First-principles data

Formula & Symmetry & System & Method & Remark & Result \\
\hline
gaseous MoO2Cl2(OMe2) & - & name: dichloro(dimethyl ether)dioxomolybdenum & ωB97M-V//ωB97X-D3(BJ) & - & O 2p share of the orbital emptied by vertical ionization 61 %; H 1s share of the orbital emptied by vertical ionization 17 %; Cl 3p share of the orbital emptied by vertical ionization 14 %; C 2p share of the orbital emptied by vertical ionization 7 %; root-mean-square radius of the orbital emptied by vertical ionization 1.8 Å \\
pristine Cu(111) & - & reaction [I]* + Hf(NMe2)4 → NMe2* + [I]Hf(NMe2)3 (Hf(NMe2)4 = tetrakis(dimethylamido)hafnium) at a full inhibitor layer of iodoethane (bound by EtI → C2H5* + I*; 2.7 per nm²), 1.48 nm² cell, gas at 10 Pa & transition-state theory on r²SCAN+rVV10 & not checked against measurements; from a constrained structure, not a true saddle; with estimated vibrations & log10 of the prefactor of the reaction from the adsorbed state in s⁻¹ (250 °C) 9.9; log10 of the rate constant of the reaction from the adsorbed state in s⁻¹ (250 °C) -4.8 \\
amorphous WO3 with 4.1 OH per nm² (a model of tungsten's native oxide) versus amorphous SiO2 with 4.1 OH per nm² & - & initial uptake of tetrakis(ethylmethylamido)hafnium with no inhibitor, precursor at 10 Pa & transition-state theory on optB88-vdW//r²SCAN+rVV10 (no better than guessing on published processes) & r2SCAN+rVV10 missed its lab check on sticking probabilities; first steps on ideal surfaces, not a film's selectivity; one patch of a glass that a learned potential made; the slab has a lower form; this approach missed its lab check on selectivity; uptake on SiO2 may be too high; uptake on oxidised W may be too high & log10 of the uptake rate on oxidised W over that on SiO2 (150 °C) 0.0; log10 of the uptake rate on oxidised W over that on SiO2 (250 °C) 0.0; log10 of the uptake rate on oxidised W over that on SiO2 (350 °C) 0.0 \\
gaseous PH2(CF3) & - & name: (trifluoromethyl)phosphine & ωB97M-V//ωB97X-D3(BJ) & not checked against measurements; the ion is at best metastable & adiabatic electron affinity -0.64 eV; anion vertical detachment energy 1.22 eV \\
hexagonal La₂O₃ & P-3m1 & pair made of a lanthanum monovacancy and silicon substituting for lanthanum (V(La)–Si(La)), charge -2, atom: O with 3 La at 2.28 to 2.31 Å, 2.5 Å from the defect & r²SCAN ΔSCF & such values missed their lab check & core-level O 1s binding-energy shift (relative to the same site in the perfect crystal) -0.59 eV; core-level O 1s binding-energy shift (relative to the mean over O's sites in the perfect crystal) -0.46 eV; initial-state part of the O 1s shift (relative to the same site in the perfect crystal) -0.57 eV; final-state (screening) part of the O 1s shift (relative to the same site in the perfect crystal) -0.02 eV \\
surface reaction Ti(C₂H₄)I₃(a) → TiI₃(a) + C₂H₄(a) over Al-terminated TiAl(110) (γ phase) & - & - & r²SCAN+rVV10//rev-vdW-DF2 & this method puts whole depositions too far uphill; the slab's lower magnetic state isn't used & reaction energy (each species adsorbed separately) 0.31 eV \\
amorphous In-Ga-Zn oxide (In:Ga:Zn = 1:2:1) & - & O atom (bonded to 1 In and 2 Ga at 1.86 to 2.20 Å), defect-free, quenched sample 2 & HSE06 on r²SCAN geometries & such values missed their lab check; a learned potential made the glass & quadrupole coupling C_Q of ¹⁷O 6.05 MHz \\
HfO₂ on Si(001) with an interfacial SiO₂ layer & - & Si atom (bonded to 1 H at 1.55 Å, 2 O at 1.71 to 1.73 Å and 2 Si at 2.36 to 2.43 Å; bonded to the added H; 0.3 Å into the Si from the Si/SiO2 interface at the channel's upper face) at interstitial H (charge -1; 0.4 Å into the Si from the Si/SiO2 interface at the channel's upper face) in a stack & HSE06 ΔSCF & atoms' shifts narrowly missed their lab check; one small model of the interface; the frozen core made Si's shifts 12% too large in test molecules & core-level Si 2p binding-energy shift (relative to the same atom without the defect) -1.18 eV \\